DFT results

Crystal, Space group, System, Method, Remark, Electron effective mass [m_0]
NiO, R-3m, +2.4% uniaxial strain along [0001], DFT (PBEsol), "doubtful: the k-points may have missed a band edge, or a crossing of bands", 0.90
NiCdTi2O6, "R3, rhombohedral", on the lattice of NiZnTi2O6, DFT (PBEsol), doubtful, 4.06
magnesium orthogermanate (Mg2GeO4), "P-3m1, trigonal", -1.6% uniaxial strain along [11-20], r2SCAN+D3(BJ), -, 0.40
Mg3Hf2O7, "Cmc2_1, orthorhombic", +1.5% biaxial strain in the (001) plane, vdW-DF-C09, -, 0.40
Cd5ZnS5Se, "P2, monoclinic", -, r2SCAN meta-GGA, -, 0.15
Pb2HfSnO6, "Pmm2, orthorhombic", -, DFT (PBEsol), -, 0.34
PbZnSSe, "R3m, rhombohedral", -, WC, -, 0.43
Si2GeO6, "C2, monoclinic", -, GLLB-SC, -, 0.59
Sn2ZrTiO6, "Pmm2, orthorhombic", +3% uniaxial strain along [001], DFT-LDA, -, 0.34
pre-perovskite PTO, "I4/m, tetragonal", -2% uniaxial strain along [001], DFT (PBE), -, 1.18
Cd6SeSTe4, "P3, trigonal", -, TPSS, -, 0.08
B-tantala, -, +4.5% shear strain between [001] and [010], DFT (PBEsol), doubtful, 1.18
LiAgCl2, "R-3m, rhombohedral", -1% uniaxial strain along [0001], r2SCAN+rVV10, -, 0.40
hafnium(IV) nitride (Hf3N4), "I-43d, cubic", -, DFT (PBEsol), -, 0.55
NaNbO3, R3c, -, AM05, -, 1.05
Cs2Pb2Br3I3, "Pmmm, orthorhombic", at 1 GPa, DFT (PBEsol), -, 0.14